DFT results

r²SCAN on r²SCAN+rVV10 geometries predicts that a surface Hf atom (bonded to 6 O; 1.7 Å below the adsorbate-free surface's top heavy atom; one of 3 alike) beside reacted SiH2 (turned into H3OSi (with OH from the slab, on O)) on HfO₂ (amorphous, 6.7 surface OH per nm²) (θ = 0.84 nm⁻²) (remark: one small patch, and a learned potential made the glass; other products may be lower) has a Bader charge of Hf (ground state) of 2.09 e and a range of the initial-state Hf 4f7/2 shifts over the like atoms (highest less lowest) of 0.07 eV.
GGA-PBEsol predicts that the band of the twist of CH2 bonded to C and N (mixed with the twist of CH2 bonded to two C; the lower in wavenumber of 2 such; one mode per cell) at the reacting site after the step O-H* + SiMe3(NC4H8) → O-SiMe2(NC4H8)* + CH4 on α-cristobalite SiO₂(101) with a single-silanol density of 4.9 nm⁻² (simulation cell of 1.6 nm²) (remark: not checked against measurements; the product may have lower forms) has an infrared intensity (per cell, field normal to the surface) of 1.1 km/mol.